DFT results

HSE06 on r²SCAN+rVV10 geometries predicts that polar orthorhombic (space group No. 29) ZrO2 with Si on 6.25% of cation sites, the dopants arranged to fill adjacent cation planes normal to c in turn (Zr30Si2O64 cell, zero applied stress, homogeneous P reversal with polar → spacer and spacer → polar layer transformation) has a theoretical bandgap (at the transition state) of 5.55 eV.

HSE06 hybrid DFT predicts that YCu2Ge2 in I4/mmm (cell and coordinates from the r²SCAN meta-GGA) has a G/A (ballistic) across (001) of 0.389 ×10¹⁵ S/m², a G/A (ballistic) across (100) of 0.409 ×10¹⁵ S/m², a G/A (ballistic) across (110) of 0.393 ×10¹⁵ S/m², a G/A (ballistic) across (101) of 0.411 ×10¹⁵ S/m² and a G/A (ballistic) across (111) of 0.397 ×10¹⁵ S/m².